At the r2SCAN level, Al4Co3Mn (P4/mmm, No. 123) (remark: doubtful) shows a near-Fermi-level density of states (DOS, window half-width ≈ 0.2 eV) of 0.337 states/eV per atom, a spin polarization near the Fermi level of -23.63 % and a largest on-site spin moment of 2.521 μB.
At the vdW-DF3-opt2 level, a 2D sheet of Ga2TeSe shows an ionization energy of 5.66 eV.
According to HSE06, a Mo-on-Bi substitution in anti-ThCr2Si2-type BiLa2O2 (1 out of 5) has a substitution energy E_sub of 3.99 eV.
According to rVV10, an As-on-Bi substitution in skippenite (Bi2Se2Te) (1 out of 14) has a substitution energy E_sub of 0.75 eV.
At the HSE06 level, the (100) surface of CsCuS (Cmcm) (10.5 Å film) shows a mean nearest-neighbour distance of 2.554 Å, a slab thickness between the outermost nuclei of 8.436 Å and a min. internuclear distance of 2.152 Å.
According to SevenNet-l3i5 (machine-learned potential), the (101) surface of TaV2W3 (P4/mmm) (11.8 Å film) has a surface energy γ of 3.79 J/m2.
According to HSE06, the (010) surface of GaAlPSb (Cm) (6.1 Å film) has a calculated energy band gap of 1.15 eV.
At the PBEsol level, Ga2Au8Sc (P-1, No. 2) shows a bulk modulus B of 143 GPa.